N_O with added H near the a-Al<sub>2</sub>O<sub>3</sub>/a-InGaZnO<sub>4</sub> interface, distance from interface 1 into the amorphous InGaZnO<sub>4</sub>: 6.5 Å | HSE06 hybrid DFT (remark: one site in one model; a metastable level; the glass itself may hold the carrier; the passivant doesn't stay bonded at the defect; includes a wider rearrangement of the stack; an unsure charge correction; this method missed its lab check) | ε(+4/+3) − E<sub>VBM</sub>, a-InGaZnO<sub>4</sub>: 1.93 eV
TaSi2 (space group P6222), O migration by the interstitial mechanism, in the fastest direction, within the (001) plane | r²SCAN + harmonic transition-state theory (remark: not checked against measurements; reaching this path from the most stable site may cost more) | log₁₀ D (D in m²/s) at 100 °C: -13.0 | log₁₀ D (D in m²/s) at 400 °C: -10.3 | log₁₀ D (D in m²/s) at 800 °C: -9.0 | activation energy for diffusion from the Arrhenius slope at 400 °C: 0.45 eV | log10 D<sub>0</sub> (D<sub>0</sub> in m²/s, T = 400 °C): -6.9
all-amorphous HfO<sub>2</sub>-on-SiO<sub>2</sub> stack, Hf atom (bonded to 7 O at 2.02 to 2.71 Å; bonded to the added O; 1.6 Å into the amorphous HfO2 from the interface) at interstitial O (charge 0; 1.8 Å into the amorphous HfO2 from the interface) in a stack | r²SCAN ΔSCF on HSE06 geometries (remark: atoms' shifts narrowly missed their lab check; one small model of the interface; includes a wider rearrangement of the stack; atoms move off their sites; the frozen core made Hf's shifts 21% too large in test molecules) | Hf 4f core-level shift with respect to the mean binding energy in the interior of a-HfO<sub>2</sub> without the defect: -0.01 eV
MgZn3Se4 (space group P-43m), interstitial Pt, an ordered alloy, with the pure elements as reservoirs | r²SCAN with HSE06 band edges (remark: a lower state may be missing; not checked against measurements) | energy of defect formation with the Fermi level at the gap centre: 1.97 eV | equilibrium charge state for a mid-gap Fermi level: 0.00 e
hydroxylated MgO(111), with 13.1 bridging OH per nm², C atom (bonded to 2 H, C and Zn; one of 2 alike) of intact adsorbed ZnEt2, coverage 1.09 per nm² | PBEsol ΔSCF on r²SCAN+rVV10 geometries (remark: its lab check passed, but had no case like this) | E<sub>B</sub>(C 1s) (adsorbate-free surface E<sub>vac</sub> = 0, calibrated to one experimental line): 286.91 eV
amorphous indium-zinc oxide (5:1 In:Zn), O atom (bonded to 4 In; 3.06 Å from the defect) at an O vacancy (charge 0; the missing O was bonded to 4 In; nearest metals In at 1.9 Å, In at 2.3 Å, In at 2.5 Å, In at 2.7 Å and Zn at 3.1 Å) | LAK on r²SCAN geometries (remark: such values missed their lab check; a learned potential made the glass; it may ionize in a larger cell) | ¹⁷O C_Q: 2.13 MHz
the aqueous reaction H2O2 + Si(OH)3(Si(GeH3)3) → H2O + Si(OH)3(OSi(GeH3)3), undissociated molecules at 1 mol/L in pure water, no explicit solvent | r²SCAN-D4/SMD//B3LYP-D4 (remark: checked against only a few measurements) | ΔG<sub>rxn</sub> at 25 °C: -505.1 kJ mol⁻¹
reaction cyclo[C(CH3)(NCH3)N(CH3)SiH]* → SiHC(CH3)(NCH3)2* on Ni/Si-terminated NiSi(010) (axes b < a < c) | r²SCAN+rVV10//rev-vdW-DF2 (remark: the same calculation in rev-vdW-DF2 missed its lab check) | reaction barrier measured from the adsorbed reactant: 0.30 eV
sphalerite zinc selenide, (v<sub>Zn</sub>–H<sub>i</sub>) defect complex, trigonal C_3v center, charge q = -1 | HSE06 at r²SCAN's lattice | H–Se bond length at the defect (64-site supercell, single k-point): 1.478 Å
gas-phase protolysis Ir(acac)3 + CH3OH → Ir(CH3O)(acac)2 + Hacac, Hacac: acetylacetone (enol), acac: acetylacetonate | ωB97X-D3(BJ) | interatomic distance R(Ir-O) of the newly created bond in the first product: 1.88 Å | Ir-O Mayer BO (bond formed, product 1): 1.07 | q<sub>Hirshfeld</sub>(Ir) in product 1: 0.35 e | newly formed H–O bond distance in product 2: 1.01 Å | MBO of the newly formed H–O bond in product 2: 0.86
the reaction Al(CH3)3* → Al(CH3)2* + CH3* on Al-terminated γ-TiAl(110) precovered with 17.5 F per nm², 1.37 nm² cell | rev-vdW-DF2 (remark: this method puts whole depositions too far uphill; the surface itself rearranges; an adsorbed state may be short-lived; the layer rearranges into a lower form than its reference; the layer has a lower arrangement that the search missed; the search may have missed a lower arrangement of the layer; may include a further rebuilding of the surface) | reaction energy at infinite separation of the adsorbed species: -1.30 eV
TiN(100) with each replaced N exchanged for 2 O, 8.4 per nm², starting from the bare surface, recoil ejection of TiO from the surface, outward-normal kick to the whole TiO group incl. shared ligands, 1 Ti-N, 3 Ti-O and 2 O-Ti bonds to the surface, Ti 2.55 Å below the highest atom, 0.71 nm² cell, 0 K | r2SCAN meta-GGA | interatomic distance in the Ti–N bond to the surface before momentum transfer: 1.90 Å | average Ti-O bond length to the surface before the kick: 1.96 Å | average O-Ti bond length to the surface before the kick: 2.02 Å | Ti-O bond length within the group before the kick: 1.91 Å | net charge of the group from Bader analysis before the impulse: 0.83 e | net Bader charge of the kicked titanium atom prior to recoil: 2.04 e
atomic F adsorbed on Al-terminated Al3Ta(110) precovered with 8.6 F per nm², 1.4 nm² cell | r²SCAN+rVV10//rev-vdW-DF2 (remark: the same calculation in rev-vdW-DF2 missed its lab check on clean surfaces; the surface itself rearranges) | chemisorption or physisorption energy (negative if bound): -5.56 eV | adsorption energy penalty vs. the clean surface (positive = weaker binding): -0.14 eV
fluorinated (-111)-oriented slab of monoclinic ZrO<sub>2</sub> with 18.0 × 10¹⁴ fluorine atoms per cm², top Zr atom (originally bonded to 6 F; already out on the surface, 6.4 Å from its lattice site) carrying 3 CH3 (the surface has 3 F fewer), reconstructed surface, 1.33 nm² cell | r²SCAN+rVV10 (remark: the surface has many rebuilt forms, and lower ones may exist; the surface is metastable, as it has a lower form) | Bader charge of the Zr atom: 2.37 e | total Bader charge on the ligands: -1.52 e | outward shift of the Zr atom: 0.08 Å | minimum bond length of the Zr atom to the surface: 2.27 Å | number of remaining Zr–surface bonds: 3
β-Si<sub>3</sub>N<sub>4</sub> (0001) surface without adsorbates, C atom (bonded to 3 H and C; C-C 1.52 Å) of intact adsorbed GaEt3, θ = 0.67 nm⁻² | HSE06 ΔSCF on r²SCAN+rVV10 geometries (remark: not checked against measurements; the surface is metastable, as it has a lower form; partly dissociated, with a bond stretched by over 18%; at best metastable, as a reacted form is lower) | BE(C 1s) − BE(C 1s of C bonded to 3 H and C in gaseous GaEt3): 0.56 eV
4H-SiC(0001), with one OH on each top Si atom, ordered monolayer of the silanetriol C12H25F3O3Si (O-H* + R-Si(OH)3 → O-Si(OH)2R* + H2O, R = 12,12,12-trifluorododecyl) | BEEF-vdW on rev-vdW-DF2 geometries (remark: this kind of calculation missed its lab check; on the hexagonally stacked one of this polytype's two terraces; the silanes aren't cross-linked) | energetically most favorable coverage on a per-molecule basis (out of 3.49, 4.07 and 4.88): 3.49 molecules/nm²
the sublimation In2(C4H11OSi)2(CH2SiMe3)4(s) → In2(C4H11OSi)2(CH2SiMe3)4(g) (C4H11OSi has SMILES C[Si](C)(C)C[O-], CH2SiMe3 has SMILES C[Si](C)(C)[CH2-]), molecular crystal, space group P-1, 2 formula units per primitive cell, hypothetical packing copied from the Ga analogue | PBE0-D4//rev-vdW-DF2 (remark: the same calculation in rev-vdW-DF2 missed its lab check on differences between like compounds) | ΔE<sub>sub</sub> (static, no vibrations): 148.0 kJ mol⁻¹ | ΔH<sub>sub</sub>(298 K): 144.3 kJ mol⁻¹ | change in D4 dispersion energy on sublimation (static, gas minus crystal): 187.3 kJ mol⁻¹
amorphous In-Ga oxide (In:Ga = 1:1), Ga atom (bonded to 4 O; to 5 O without the defect; 2.26 Å from the defect) at an O vacancy with one H 2.4 Å away (charge -1; as H on metal; the missing O was bonded to 1 In and 2 Ga; the metals nearest to the vacant site are Ga at 1.3 Å, In at 1.9 Å, Ga at 2.2 Å, Ga at 3.6 Å and In at 3.6 Å) | LAK on r²SCAN geometries (remark: such values missed their lab check; a learned potential made the glass; metals trap two of the electrons, and in HSE06 such forms are almost never as stable as charge +1; the sign means little, as η is near 1) | ⁷¹Ga quadrupole coupling constant (C_Q): -9.5 MHz
the gas-phase protolysis Mo(NH2)F5 + NH3 → Mo(NH2)2F4 + HF | transition-state theory with Eckart tunneling on r²SCAN-D4//ωB97X-D3(BJ) (remark: the same calculation in ωB97M-V missed its lab check on rates) | log10 of the bimolecular rate constant in cm³/(molecule·s) at 100 °C (high-pressure limit): -20.1 | log10 of the bimolecular rate constant in cm³/(molecule·s) at 200 °C (high-pressure limit): -18.8 | log10 of the bimolecular rate constant in cm³/(molecule·s) at 300 °C (high-pressure limit): -18.0 | log10 of the bimolecular rate constant in cm³/(molecule·s) at 400 °C (high-pressure limit): -17.4
IrCl(CO)<sub>3</sub>* ⟶ Ir(CO)<sub>3</sub>* + Cl* on a 10.2 nm⁻² H-precovered, Si-terminated IrSi(011) surface (b < a < c), slab area 1.57 × 10⁻¹⁴ cm² per cell | rev-vdW-DF2 (remark: this method missed its lab check on clean surfaces' barriers; the layer rearranges into a higher form than its reference, and a lower one may exist; any barrier to entering the layer is left out) | saddle-point energy with respect to the gaseous reactant: -1.67 eV
BPSG oxide with atomic ratios B/Si = 3/14 and P/Si = 2/14 (simulation cell Si<sub>28</sub>B<sub>6</sub>P<sub>4</sub>O<sub>75</sub>), reaction P-O + H2S → P-SH + H-O of one molecule with one P-O bond, one scissile bond (1.58 Å, chosen for a low TS), attacked P center bound to 4 O, leaving-group O to 1 P and 1 Si at 131° to the scissile bond | PBE0-D3(BJ) on r²SCAN+rVV10 geometries (remark: the same calculation in r2SCAN+rVV10 missed its lab check on reaction energies; the glass is a bond-switching model) | E(product) − E(empty glass) − E(free molecule): -0.05 eV
pristine Ir(111), band of the rock of CH3 bonded to Ir (2 modes per cell) at the reacting site before the step Me* + H* → CH4 (earlier: CH4 dissociates at a bond to H), computational cell 1.0 nm² in area | r²SCAN+rVV10 (remark: not checked against measurements) | infrared band strength per cell for out-of-plane polarisation: 0.0 km/mol
Si<sub>2</sub>H<sub>6</sub> on bare wurtzite-structured ZnO(10-10), coverage 0.75 × 10¹⁴ cm⁻², molecular state | ωB97M-V//r²SCAN+rVV10 (remark: not checked against measurements; at best metastable, as a reacted form is lower in r2SCAN+rVV10) | E<sub>slab</sub>+ads − E<sub>slab</sub> − E<sub>ads</sub>,free: -0.82 eV
Ge(111) with a full top-site Cl termination (one Cl per top Ge atom) after adsorbing 9.6 Cl per nm², periodic surface cell, 1.25 nm² in area | r²SCAN+rVV10 (remark: a rebuilt layer, which a real surface needn't reach) | mean net atomic charge (Bader) of added Cl with 1 Ge neighbors: -0.52 e | mean bonded Cl-Ge interatomic distance, added Cl attached to 1 Ge: 2.160 Å